Computed values

r2SCAN+rVV10 predicts that HoAs(100) deposited on InGaP2(001) [zincblende (100)] (remark: this method failed a lab check: work of separation) has a work of separation (WoS) of 1.26 J m⁻².

r2SCAN+rVV10 gives KMnF3(110) deposited on GaAs(110), fit 2 a work of separation (WoS) of 0.825 J m⁻², a shortest nearest-neighbor distance across the interface of 2.02 Å and an interfacial dipole energy of -0.540 eV.

r2SCAN+rVV10 predicts that I-42m Cu2CdSnS4(001) on P4/nmm AgLaOS(001) has a work of separation (WoS) of 1.12 J m⁻², a shortest nearest-neighbor distance across the interface of 2.30 Å and an interfacial dipole energy of 0.176 eV.

r2SCAN+rVV10 with HSE06 band edges gives a Ti3AlN(111) contact to ScAlN2(100) [wurtzite (11-20)] (remark: this method failed a lab check: a barrier's change between two metals on one substrate) a Schottky barrier height for electrons of 1.25 eV and a Schottky barrier height for holes of 2.96 eV.

r2SCAN+rVV10 predicts that I41/amd WB(001) on Pm-3m ScPt3(100) has a work of separation (WoS) of 4.24 J m⁻², a shortest nearest-neighbor distance across the interface of 2.10 Å and a contact potential V_c of -0.607 eV.

DFT (r2SCAN) gives Ni2HfSb (P63/mmc, #194) a mean atomic volume of 15.6 Å³/atom.

r2SCAN+rVV10 with HSE06 band edges gives a Ni3Sn4(001) contact to Sc2Te3(001) (remark: this method failed a lab check: a barrier's change between two metals on one substrate) a Schottky barrier height for electrons of 0.197 eV and a Schottky barrier height for holes of 0.131 eV.

r2SCAN+rVV10 gives Gd2BiO2(001) deposited on Sr2ZnN2(001) a shortest nearest-neighbor distance across the interface of 2.36 Å and an interfacial dipole energy of 3.00 eV.